{"formula": "YInB2N4 (010) surface", "sg": "Cm", "case": "5.8 Å thick", "xc": "PBEsol", "conduction band minimum below the vacuum level [eV]": 3.43}
{"formula": "SnO", "sg": "Pmn21", "case": "sheet, 1 layer", "xc": "optB86b-vdW", "conduction band minimum below the vacuum level [eV]": 3.01, "measured": "SnO (P4/nmm): electron affinity = 3.8 eV (printed film about 4 nm thick, UPS)"}
{"formula": "ordered Sn0.5Ge0.5 (100) surface", "sg": "Pmna", "case": "8.6 Å film with H-terminated surfaces", "xc": "PBEsol", "conduction band minimum below the vacuum level [eV]": 3.89}
{"formula": "In3P2As", "sg": "P3m1", "case": "(11-20) surface, 4.3 Å film", "xc": "r2SCAN", "conduction band minimum below the vacuum level [eV]": 3.49}